Calculations on neutral antisite P on the Ni sublattice (site 1 of 3) in tetragonal Ca2Ni4ZnP3 in P-4m2 (30-atom supercell) with DFT (r2SCAN) yield a density of states N(E) averaged over approximately EF ± 0.4 eV of 0.431 states/eV per atom.

With DFT (r2SCAN), we obtain for a neutral vacant Mg site in tetragonal BaMgAg in P4/nmm (24-atom supercell) a density of states N(E) averaged over approximately EF ± 0.4 eV of 0.720 states/eV per atom.

Calculations on a slab model of the (100) surface of CaMg2Cu4 (thickness ≈ 13 Å, indices referred to the ordered cell, Co substituted for the outermost Cu) with DFT (r2SCAN) yield a work function Φ of 4.00 eV.

With DFT (LDA), we obtain for cubic Ni6In2N(111) in Fm-3m (4.3-Å-thick slab) a work function Φ of 4.92 eV.

With DFT (LDA), we obtain for tetragonal VNi5As in P4/mmm a calculated energy gap of 0.00 eV.

Calculations on tetragonal LaIr2GaGe(100) in P4/nmm (8.4-Å-thick slab) with DFT (PBEsol) yield a surface energy σ of 1.52 J/m².

Calculations on a Fe-for-Rh substitution (13-fold site) in monoclinic Mg5Rh6P in C2/m (1-in-12 replacement) with DFT (r2SCAN) yield an energy of substitution of 0.98 eV.

Calculations on Mg2Ga in P-62m with WC yield a density of states N(E) averaged over approximately EF ± 0.4 eV of 0.399 states/eV per atom.

With TASK, we obtain for orthorhombic CN(010) in Pnnm (13.2-Å-thick slab) (remark: doubtful) a work function Φ of 4.06 eV.

With r2SCAN-L, we obtain for tetragonal MgLaY in I4mm a density of states N(E) averaged over approximately EF ± 0.4 eV of 1.271 states/eV per atom.

Calculations on orthorhombic TiNbMo4 in Cmmm with PET-OMat-S (machine-learned potential) yield a V/N of 16.2 Å^3/atom.

Calculations on tetragonal Zr3Se(110) in I-4 (7.8-Å-thick slab) with rMS-RPBEl yield a work function Φ of 3.03 eV.